Task: estimate the r2SCAN+rVV10 result for TiO2 crystallized in the anatase phase ((001) film at -3% biaxial strain, space group I41/amd) (remark: not checked against measurements).
Answer: energy of the strained cell relative to the stress-free cell 57.1 meV per formula unit and mean in-plane stress (positive for tension) -8.8 GPa

Task: estimate the LAK ΔSCF on r2SCAN geometries result for an O atom (neighbours Ga at 1.94 Å (which has 5 O), Zn at 1.97 Å (4 O), Zn at 2.09 Å (4 O), In at 2.16 Å (5 O)) in a-InGaZnO4 at a low density of 5.24 g/cm³ (defect-free, quenched sample 1) (remark: not checked against measurements; a learned potential made the glass).
Answer: ΔBE(O 1s) relative to the O mean in the defect-free film 0.29 eV

Q: What does r2SCAN-D4//ωB97X-D3(BJ) give for gaseous CF3COMe (name: 1,1,1-trifluoroacetone)?
A: The adiabatic ionisation potential (AIP) is 10.08 eV.

Q: What does DD-r2SCAN give for Sn on Si's site next to a vacancy of O in alpha-quartz SiO2 [P3221] (net spin 1 μB at charge -1 and 0 μB at charge -2) (remark: the same atoms are lower as another defect; such barriers missed their lab check, and real ones can be far lower)?
A: The classical thermal barrier for electron capture from the 1D configuration-coordinate model, starting charge state -1 is 0.00 eV and the non-radiative electron-capture barrier by Marcus theory, starting from charge state -1 is 0.00 eV.